First-principles data

r2SCAN gives perovskite LaZrO$_2$N an electrons per atom (filled shells, O 2p) of 4.9, a band centre from the valence band top (filled shells, O 2p) of -3.43 eV, an electrons per atom (filled shells, N 2p) of 4.1 and a band centre from the valence band top (filled shells, N 2p) of -1.29 eV.
r2SCAN predicts that AuAsF6 (Ia-3) has an electrons per atom (filled shells, F 2p) of 5.5 and a band centre from the valence band top (filled shells, F 2p) of -4.62 eV.